Computed values

| Formula | Space group | Case | lab value | Theory | Remark | Formation enthalpy [eV atom⁻¹] |
|---|---|---|---|---|---|---|
| NiPdGeSi | No. 6 | - | - | PET-OMat-S (machine-learned potential) | - | -0.40 |
| Mg3Cd4HgS8 | Pm | - | - | MACE-MPA-0 (machine-learned potential) | - | -0.87 |
| D019 GaTi3 | - | - | - | PBEsol | - | -0.35 |
| Ni6BSi2 | P-62m | - | - | LDA | doubtful: it includes the strain energy of another functional's geometry | -0.55 |
| H2HgSiO4 | Pmc21 | - | - | PBE | doubtful: it includes the strain energy of another functional's geometry | -1.24 |
| VSnSe4 | P-3m1 | spins ferromagnetic | - | LDA | - | -0.43 |
| Ge2Ga2Se5 | No. 164 | - | - | PET-OMAD-S (machine-learned potential) | doubtful: it includes the strain energy of another functional's geometry | -0.35 |
| HfTi3O8 | C222 | - | - | MACE-MPA-0 (machine-learned potential) | - | -3.33 |
| ordered AlAs0.75Sb0.25 | No. 8 | - | - | PBEsol | - | -0.33 |
| Ni3CoGe2Si2 | No. 6 | - | - | PBEsol | - | -0.48 |
| PbAs2O6 | P-31m | - | - | PBE | doubtful: it includes the strain energy of another functional's geometry | -1.21 |
| TiSn3S7Se | P3m1 | - | - | PBEsol | doubtful: it includes the strain energy of another functional's geometry | -0.59 |
| PdCo | No. 123 | FM state | - | PBE | - | 0.08 |
| ZnHg2Te3 | No. 5 | - | - | LDA | doubtful: it includes the strain energy of another functional's geometry | -0.12 |
| In4Sb3As | P3m1 | - | - | r2SCAN+rVV10 | doubtful: it includes the strain energy of another functional's geometry | -0.21 |
| CoNi3Si8 | Cmmm | - | - | PET-OMat-S (machine-learned potential) | - | -0.40 |
| Na2H2OS | No. 6 | - | - | LDA | - | -1.12 |
| PtTiN2 | R-3m | - | - | rSCAN | doubtful: it includes the strain energy of another functional's geometry | -0.16 |
| NbFeCuO4 | No. 95 | - | - | PBE+U | - | -2.04 |
| Hf2PbBaO6 | No. 123 | - | - | PBEsol | doubtful: it includes the strain energy of another functional's geometry | -2.96 |
| Fe4LuP12 | No. 204 | - | - | RPBE | doubtful: it includes the strain energy of another functional's geometry | -0.46 |
| orthorhombic sodium hydroxide | - | initialized in the P21/m phase | formation enthalpy -425.93 kJ/mol (298 K) | PBEsol+D3 | doubtful: it relaxed to a cell whose proportions differ from the given one's by over 8% | -1.53 |
| ordered Ca0.5Sr0.5NbO3 | No. 123 | - | - | MACE-MPA-0 (machine-learned potential) | - | -2.86 |
| Ge5As3 | No. 123 | ordering with P4/mmm symmetry, 42% of pairs unlike | - | r2SCAN | doubtful: it includes the strain energy of another functional's geometry | 0.26 |
| IrNi7Ge2Si6 | Pm | - | - | PBEsol | doubtful: it includes the strain energy of another functional's geometry | -0.54 |
| Fe2Co5 | I4/mmm | - | - | PET-OMat-S (machine-learned potential) | - | 0.03 |
| ordered Sc0.5In0.5N | No. 123 | - | - | PBEsol | - | -0.89 |
| Zn3CTe | No. 47 | - | - | PBE | doubtful: it includes the strain energy of another functional's geometry | 0.37 |
| Al5InN5Sb | No. 156 | - | - | rVV10 | - | -0.91 |
| ReTaS2Te2 | No. 187 | - | - | rev-vdW-DF2 | - | -0.48 |
| VTaO5 | No. 31 | - | - | LDA | doubtful: it includes the strain energy of another functional's geometry | -2.87 |
| TiBaTe3 | No. 194 | - | - | r2SCAN | - | -1.27 |